Computed values

monoclinic K₃CuPd₂F₉ (potassium copper palladium fluoride) [C2/m]
functional: DFT (r2SCAN)
energy above hull: 17 meV/atom

TlVO(SO4)2 [P212121], Cl on O's site, site 4a at 0.21 0.23 0.62, in the growth that favours it most
functional: r2SCAN with HSE06 band edges
remark: further charges may be stable
formation energy with Fermi level at valence band top (charge +1): -0.21 eV

monoclinic LaPtSn₃ intermetallic [P2₁/m]
functional: DFT (r2SCAN)
field gradient Vzz (Pt): 12.6 ×10²¹ V/m²
field gradient's asymmetry (Pt): 0.88

tetragonal AgBiCr₂O₈ (silver bismuth chromium oxide) [I-4], substitutional lead on the bismuth site (PbBi), in equilibrium with the phases into which the crystal would decompose
functional: r2SCAN with HSE06 band edges
remark: By its imaginary polar vibration the perfect crystal would distort at 0 K, and these numbers are for the undistorted form
formation energy with Fermi level at valence band top (charge +1): 1.07 eV

hexagonal Zr₂TiAl₃ intermetallic [P6₃/mmc]
functional: DFT (r2SCAN)
universal anisotropy index: 0.03

monoclinic Sb₂SeS₂ [C2/m], holes
functional: HSE06 + SOC
highest power factor over relaxation time (300 K): 8.5 ×10¹⁰ W/(m K² s)

tetragonal HfRhIr₂ intermetallic [P4/mmm]
functional: DFT (r2SCAN)
field gradient Vzz (Hf): -4.22 ×10²¹ V/m²
quadrupole coupling size (Hf): 343 MHz
highest NQR line (Hf): 73.6 MHz

tetragonal CaEuH₂I₂ [P4mm]
functional: r2SCAN + SOC
orbital moments (spins along c, Eu): -0.040 μB
orbital moments (spins along a, Eu): -0.025 μB